We ran HSE06 hybrid DFT on the complex formed by a Ga vacancy defect and F substituting for N in alpha-gallium nitride (charge +2, spin 3/2, about Cs symmetry, nucleus: Ga with 4 N at 1.93 to 1.95 Å, 1.94 Å from the atom with the most spin, mean of 2 alike) (remark: a state with opposed spins is lower; the ground state is unsure; the isotropic part lacks core polarization) and found that its ⁶⁹Ga isotropic hyperfine coupling is -33.7 MHz and its ⁶⁹Ga anisotropic hyperfine parameter b (A∥ = a + 2b) is -0.32 MHz.